DFT results

Crystal; Symmetry; System; Theory; Remark; Substitution energy [eV]
Mo3B2; P4/mbm; substitutional gallium impurity at the molybdenum site (GaMo) (6-fold site), 1 of 18 replaced; PBEsol; -; 2.15
scheelite-type yttrium orthovanadate; -; substitutional palladium impurity at the vanadium site (Pd_V), 1 of 8 replaced; r²SCAN+rVV10; -; 10.82
Pt9AlSn2; P4/mmm; substitutional nickel impurity at the platinum site (NiPt) (site 3 of 4), 1 of 36 replaced; r2SCAN; -; 0.29
Ba2MgO3; C2/c; As substituting for O (site 1 of 4), 1 in 12; r²SCAN+D3(BJ)-ATM; -; 6.04
ordered Sn0.5Ge0.1875Si0.3125; Pm; substitutional lead impurity at the tin site (PbSn) (site 7 of 8), 1 of 16 replaced; r2SCAN; -; 0.45
Ti3Ta3V2C4; P3m1; substitutional hafnium impurity at the tantalum site (Hf_Ta) (site 2 of 3), 1 of 12 replaced; r²SCAN+rVV10; doubtful: it includes the strain energy of another functional's geometry; -0.14
elpasolite K2LiAlH6; -; substitutional barium impurity at the potassium site (BaK), 1 of 8 replaced; PET-MAD-S 1.6 (machine-learned potential); -; -1.24
D022 Al3V; #139; Bi replacing Al (site 1 of 2), substituted fraction x = 1/27; r2SCAN; -; 3.44
Cu3Au-type MnNi3; -; substitutional germanium impurity at the nickel site (GeNi), 1 of 24 replaced; r²SCAN+rVV10; -; -0.62
YScN2; R3m; substitutional silicon impurity at the nitrogen site (SiN) (site 8 of 8), 1 of 24 replaced; MACE-MPA-0+D3(BJ) (machine-learned potential); -; 5.06
MgMnP; P4/nmm; substitutional silver impurity at the magnesium site (AgMg), 1 of 8 replaced; PET-OMat-S (machine-learned potential); -; 0.83
YGaAl6N8; P-42m; substitutional barium impurity at the yttrium site (BaY), 1 of 4 replaced; PBEsol; -; 5.33
BaIr; P63/mmc; substitutional platinum impurity at the iridium site (PtIr) (site 1 of 2), 1 of 16 replaced; PET-OMAD-S (machine-learned potential); -; -0.85
Ni3Sb; Pm-3n; Bi substituting for Sb, 1 in 8; vdW-DF; doubtful: it includes the strain energy of another functional's geometry; 0.96
Sc2CoPt3Si4; P-4m2; substitutional arsenic impurity at the silicon site (AsSi) (site 3 of 3), 1 of 16 replaced; PBEsol; -; 0.62
Bi4Ta2O11; P-1; substitutional zinc impurity at the bismuth site (ZnBi) (site 3 of 4), 1 of 8 replaced; HSE06; -; 1.19
ordered Sr0.75Ca0.25O; Pm-3m; substitutional fluorine impurity at the oxygen site (FO) (next to 6 Sr), 1 of 16 replaced; N12; doubtful: it includes the strain energy of another functional's geometry; 0.52
Au2InSn3; P-6m2; substitutional antimony impurity at the tin site (SbSn) (site 4 of 4), 1 of 18 replaced; PBEsol; doubtful; 0.24
Zr4InN2; Cmcm; substitutional cadmium impurity at the indium site (CdIn), 1 of 4 replaced; PET-OMat-S (machine-learned potential); -; 0.33
FeAl6; Cmcm; substitutional hafnium impurity at the aluminum site (HfAl) (site 2 of 3), 1 of 24 replaced; LDA; doubtful: it includes the strain energy of another functional's geometry; -0.24
Ti2Co; Fd-3m; substitutional zirconium impurity at the titanium site (ZrTi) (6-fold site), 1 of 16 replaced; r2SCAN; -; 0.44
CsClF2; C2/m; substitutional sulfur impurity at the chlorine site (SCl), 1 of 8 replaced; r2SCAN; -; 0.81
HfWSi; Pnma; substitutional tin impurity at the silicon site (SnSi), 1 of 8 replaced; LDA; doubtful: it includes the strain energy of another functional's geometry; 2.40
Zr5Te6; P-3m1; substitutional chlorine impurity at the tellurium site (ClTe) (site 1 of 3), 1 of 18 replaced; r2SCAN; -; -0.20
ordered In0.5Al0.5P; Pm; substitutional selenium impurity at the phosphorus site (SeP) (site 1 of 6), 1 of 12 replaced; HSE06; doubtful: it includes the strain energy of another functional's geometry; 0.67
In2Ga2PAs3; Amm2; substitutional titanium impurity at the indium site (TiIn), 1 of 8 replaced; SevenNet-l3i5 (machine-learned potential); -; -0.40
Zn8SeTe7; Pmm2; Al substituting for Zn (site 5 of 6), 1 in 16; r2SCAN; -; 1.36
ordered Cd0.5Zn0.5Te; C2; substitutional aluminum impurity at the cadmium site (AlCd) (site 2 of 3), 1 of 9 replaced; r²SCAN+rVV10; doubtful; 1.14
Hf2Sn2S7Se; P3m1; substitutional lead impurity at the tin site (PbSn) (next to 6 S), 1 of 6 replaced; SCAN+rVV10; -; 1.43
Mg4IrZn; I4/mcm; Co substituting for Ir, 1 in 8; HSE06; -; 2.44
FrRb2Au3Bi2; R-3m; substitutional germanium impurity at the bismuth site (GeBi), 1 of 8 replaced; r2SCAN; doubtful; 0.75
In5GaP2Sb4; Pmm2; Sn substituting for In (site 4 of 5), 1 in 10; SevenNet-l3i5 (machine-learned potential); -; 0.50